DFT results

Within r2SCAN+rVV10 on r2SCAN geometries, an added Ir atom in a-WO₃ (averaged over the lowest-energy site in each cell) (remark: not checked against measurements; a learned potential made the glass; charge or spin leaves the guest in some cells) is found to have a (3+/2+) level relative to the valence band maximum of 1.93 eV.
An N atom (in C6H18N3Ta; bonded to 2 C and Ta; one of 3 alike) of the adsorbed product of the step O-Ta(NMe2)4* + H → O-Ta(NMe2)3* + HNMe2 (earlier: Ta(NMe2)5 binds at O-H and loses NMe2 as HNMe2) on (101) surface of α-cristobalite SiO₂ with a single-silanol density of 4.9 nm⁻² (surface coverage 0.61 nm⁻²) was studied in r2SCAN on r2SCAN+rVV10 geometries (remark: the product may have lower forms), where its initial-state Bader charge of N (no core hole) equals -1.25 e, its Bader charge on core-ionised N, counting the hole's positive charge equals -1.19 e, its extra electrons in the adsorbate's Bader volumes with the core hole relative to the ground state (overestimate of charge transfer) equals 0.12 and its full span of initial-state N 1s XPS shifts within the set of like atoms (highest − lowest) equals 0.25 eV.
The band of the bend of CH bonded to two C and Ru (mixed with the C-C stretch of CH bonded to two C and Ru; the highest in wavenumber of 6 such; 2 modes per cell) at the reacting site after the step RuCp2 → Ru(C5H5)* + C5H5* on Al(111) with no preadsorbed species (1.1 nm² supercell) was studied in GGA-PBEsol (remark: not checked against measurements; the product may have lower forms), where its IR intensity per cell from the dynamic dipole normal to the surface equals 0.0 km/mol.
Ni at an interstitial site paired with In at a substitutional site in elemental silicon (charge 0, spin 1/2, about Cs symmetry, nucleus: Si with 4 Si at 2.36 Å, 5.89 Å from the atom with the most spin, mean of 2 alike) was studied in PBEsol on HSE06 geometries (remark: the isotropic part lacks core polarization), where its isotropic hyperfine interaction with the ²⁹Si nucleus equals -14.8 MHz and its anisotropic HF interaction constant b for ²⁹Si (defined by A∥ = a + 2b) equals -2.82 MHz.
Within r2SCAN molecular dynamics, a recoiling Se atom in WSe2 (2H polytype, bonded to 3 W, 150-atom cell at 0 K, at r2SCAN+rVV10's lattice, kicked along [-0.11 -0.89 1 -0.55], 104° from pointing at a bonded neighbour, on a line that passes 1.2 Å from the Se atom 4.9 Å ahead) (remark: may be off, as a trajectory didn't conserve energy well) is found to have a max. PKA displacement (E_PKA = 11.9 eV) of 6.25 Å.
An O atom (bonded to 2 In and 1 Ga; 3.91 Å from the defect) at interstitial H (charge +1; as a hydroxyl; nearest metals Ga at 2.4 Å, Ga at 2.7 Å, Ga at 2.7 Å, Ga at 3.4 Å and In at 3.5 Å) in In-Ga-Zn oxide (amorphous, 2:3:1 metal atomic ratio) was studied in r²SCAN (remark: not checked against measurements; a learned potential made the glass; without the cell's charged background, about 0.2 eV higher per unit of positive charge; with the core hole its sign may differ), where its initial-state O 1s core-level binding energy shift relative to the O average in the defect-free film equals -0.17 eV and its initial-state ΔBE(O 1s) vs. the same atom without the defect equals 0.29 eV.
an O vacancy with added F near the interface of monoclinic HfO2(001) on amorphous SiO2 (6.2 Å into the amorphous SiO2 from interface 1) was studied in HSE (remark: one site in one model), where its total spin magnetic moment (q = +1) equals 0.00 Bohr magnetons, its F–Si bond length, the shortest bond of the F atom, in charge state +1 equals 1.584 Å and its Q(F) from IAO analysis, charge state +1 equals -0.54 e.
A Pd substitutional on Ga in gallium monophosphide (charge 0, spin 3/2, about Td symmetry, nucleus: P with 4 Ga at 2.36 to 2.37 Å, 5.94 Å from the atom with the most spin, mean of 12 alike) was studied in PBEsol on HSE06 geometries (remark: the ground state is unsure; the isotropic part lacks core polarization; in a test radical the isotropic part was over 25% off the all-electron value), where its isotropic ³¹P hyperfine coupling constant equals 15.4 MHz and its dipolar ³¹P hyperfine coupling T (A∥ = A_iso + 2T) equals 4.24 MHz.